- epitaxial Al0.25Ga0.75N constrained to the in-plane lattice of its GaN(0001) substrate, N vacancy (charge 0; spin moment 1 μB; 4.2 Å into the GaN from the interface at the Ga face (0001) of GaN; nearest its centre are Ga at 1.9 Å, Ga at 1.9 Å and Ga at 1.9 Å) in a stack: PBEsol on HSE06 geometries (remark: atoms' shifts narrowly missed their lab check; one small model of the interface; the alloy is an ordered stand-in) initial-state Ga 2p binding-energy shift caused by the defect (mean over 4 atoms 1.9 Å from the defect's centre) 0.34 eV, initial-state N 1s binding-energy shift caused by the defect (mean over 5 atoms 3.1 Å from the defect's centre) 0.14 eV, initial-state N 1s binding-energy shift caused by the defect (mean over 6 atoms 3.2 Å from the defect's centre) 0.01 eV, initial-state Ga 2p binding-energy shift caused by the defect (one atom 3.2 Å from the defect's centre) -0.02 eV, initial-state N 1s binding-energy shift caused by the defect (one atom 3.3 Å from the defect's centre) -0.04 eV
- SiO2 on the polar faces of GaN, Ga dangling bond (backed by three N) with added OH (charge 0; 0.4 Å into the amorphous SiO2 from the interface at the Ga face (0001) of GaN; nearest its centre are O at 0.6 Å, H at 1.1 Å and Ga at 1.5 Å) in a stack: PBEsol on HSE06 geometries (remark: atoms' shifts narrowly missed their lab check; one small model of the interface) initial-state Ga 2p binding-energy shift caused by the defect (one atom 1.5 Å from the defect's centre) 0.78 eV, initial-state Ga 2p binding-energy shift caused by the defect (one atom 2.2 Å from the defect's centre) -0.17 eV, initial-state N 1s binding-energy shift caused by the defect (one atom 2.3 Å from the defect's centre) -0.02 eV, initial-state O 1s binding-energy shift caused by the defect (one atom 2.5 Å from the defect's centre) -0.86 eV, initial-state N 1s binding-energy shift caused by the defect (one atom 2.7 Å from the defect's centre) 0.14 eV, initial-state Ga 2p binding-energy shift caused by the defect (one atom 2.9 Å from the defect's centre) -0.03 eV